First-principles data

DFT (PBEsol) run on PtTe₂, sheet finished: E_vac − E_VBM = 4.8 eV
DFT (PBE) run on CuInS₂(11-20) surface (P3m1), 5.9 Å film finished: E_vac − E_VBM = 5.0 eV [experiment: CuInS2 (I-42d): ionisation energy = 5.05 eV]
DFT (PBE) run on Li2CaGeO4 (I-42m), (100) surface, 12.8 Å film finished: E_vac − E_VBM = 7.0 eV
hybrid DFT (HSE06) run on ordered W₀.₅Mo₀.₅SO, sheet finished: E_vac − E_VBM = 6.1 eV
HSE06@PBE run on HfSiO₄(010) surface (Cmmm), 6.5 Å film finished: E_vac − E_VBM = 8.6 eV
DFT (PBE) run on CuPt-ordered In2PAs (R3m), (11-20) surface, 4.2 Å film finished: E_vac − E_VBM = 5.2 eV
DFT-LDA run on GaSb(110) surface, 4.3 Å film finished: E_vac − E_VBM = 5.0 eV [experiment: ionisation energy = 4.76 eV (single crystal, (110) face, photoelectric threshold)]
DFT (PBE) run on ScInGa₂O₆(10-10) surface (P-3m1), 5.7 Å film finished: E_vac − E_VBM = 6.6 eV
HSE06@PBE run on GeSiO4 (Cmmm), (010) surface, 12.3 Å film finished: E_vac − E_VBM = 9.1 eV
DFT (r2SCAN) run on BiPO₄(001) surface (Cmcm), 14.4 Å film finished: E_vac − E_VBM = 7.5 eV
PBE+D3(BJ) run on SnO₂(0001) surface (P3₂21), 10.4 Å film finished: E_vac − E_VBM = 7.3 eV [experiment: SnO2 (P42/mnm): ionisation energy = 7.9 eV (valence band maximum relative to vacuum)]
DFT (PBE) run on BiSbSeTe₂, V_Se⁰ (next to 1 Bi and 2 Sb) in a sheet, 20-atom cell (remark: doubtful) finished: E_vac − E_VBM = 4.9 eV
DFT (r2SCAN) run on Rb₂CaH₄(001) surface (I4/mmm), 21.9 Å film finished: E_vac − E_VBM = 4.2 eV
DFT (PBEsol) run on PbSnSe2 (P4/nmm), (100) surface, 6.5 Å film finished: E_vac − E_VBM = 4.5 eV
SCAN run on ordered Al₀.₅Ga₀.₅Se₀.₅S₀.₅, sheet (remark: doubtful) finished: E_vac − E_VBM = 6.3 eV
DFT-LDA run on ordered Mg₀.₅Cd₀.₅Te(11-20) surface (P3m1), 6.9 Å film finished: E_vac − E_VBM = 5.8 eV